{"formula": "orthorhombic AlPoCl", "sg": "No. 58", "xc": "r²SCAN + spin-orbit coupling", "magnitude of the valence-band spin splitting [meV]": 0.00, "spin-splitting coefficient αVB [eV Å]": 0.00, "SOC-induced conduction-band spin splitting [meV]": 0.00, "k-linear conduction-band spin-splitting coefficient [eV Å]": 0.00}
{"formula": "trigonal Ni3Zn2Ga", "sg": "No. 164", "xc": "DFT (r2SCAN)", "real permittivity ε′ at 633 nm": -5.1, "ε″(633 nm)": 11}
{"formula": "orthorhombic Pd4In3Ga4", "sg": "No. 71", "xc": "DFT (r2SCAN)", "ρλ along the worst axis [×10⁻¹⁶ Ω m²]": 14.5}
{"formula": "rhombohedral Mg3MoO6", "sg": "No. 146", "xc": "r²SCAN shifted to the HSE06 gap", "refractive index in the long-wavelength limit": 2.11, "clamped-ion dielectric permittivity ε(∞)": 4.47, "RI at 589 nm": 2.20, "double refraction at long wavelengths": 0.025, "589 nm birefringence": 0.029, "Abbe number": 17}
{"formula": "hexagonal Sc2RhSi3", "sg": "No. 194", "xc": "DFT (r2SCAN)", "average interband ε₂ between 800 and 2500 nm": 25}
{"formula": "Sr2ScPt7P3", "sg": "I-4m2", "xc": "DFT (r2SCAN)", "interband ε2 at 3 eV": 12, "interband ε2 at 5 eV": 7.6}
{"formula": "orthorhombic Sc3Ga3Al2", "sg": "No. 63", "xc": "DFT (r2SCAN)", "C44 [GPa]": 47.1, "C55 [GPa]": 61.2, "C66 [GPa]": 63.8}
{"formula": "hexagonal AuSc4N3", "sg": "No. 194", "xc": "DFT (r2SCAN)", "density of states at the Fermi energy [per eV per atom]": 0.34}
{"formula": "orthorhombic SrGa2Sn4", "sg": "No. 65", "case": "Mössbauer signal from 119Sn nuclei", "xc": "DFT (r2SCAN)", "mean IS (vs. CaSnO3 or SnO2) [mm/s]": 2.76}
{"formula": "monoclinic Mg3ZnO4", "sg": "No. 8", "xc": "DFT (r2SCAN)", "B/G ratio": 2.71, "speed of longitudinal sound waves [km/s]": 7.37, "shear-wave speed cs [km/s]": 3.66, "average sound velocity [km/s]": 4.11, "θ_Debye [K]": 538, "minimum phonon thermal conductivity [W/mK]": 1.6}
{"formula": "tetragonal Ni8Cu", "sg": "No. 139", "xc": "DFT (r2SCAN)", "net magnetization [T]": 0.69, "P(EF) [%]": -79}
{"formula": "trigonal Mg6Rh2Ir", "sg": "No. 164", "xc": "DFT (r2SCAN)", "Fermi-level density of states g(EF) in the presence of SOC [per eV per atom]": 0.33, "cohesive energy with SOC [eV atom⁻¹]": 3.35}
{"formula": "tetragonal TiV2Au", "sg": "No. 131", "xc": "DFT (r2SCAN)", "volume-specific absorption cross-section σ_abs/V of a small sphere in H₂O (400–700 nm) [μm²/μm³]": 13, "volume-specific absorption cross-section σ_abs/V of a small sphere in H₂O (700–1350 nm) [μm²/μm³]": 3.8}
{"formula": "orthorhombic Na2MnTiF8", "sg": "No. 65", "xc": "hybrid DFT (HSE06)", "calculated E_gap [eV]": 2.87}
{"formula": "V4ZnGaC2", "sg": "P-6m2", "xc": "DFT (r2SCAN)", "electron occupation of the 3d subshell per vanadium atom": 3.9, "band center ε_3d − EF of occupied V states [eV]": -2.57, "electron occupation of the 3d subshell per zinc atom": 9.9, "band center ε_3d − EF of occupied Zn states [eV]": -7.00, "electron occupation of the 4s subshell per gallium atom": 1.2, "band center ε_4s − EF of occupied Ga states [eV]": -6.66}
{"formula": "La3FeAlS7", "sg": "P63", "xc": "DFT (r2SCAN)", "electron occupation of the 3p subshell per sulfur atom": 4.7, "DOS-weighted average of E − E_VBM over occupied S 3p states [eV]": -3.05}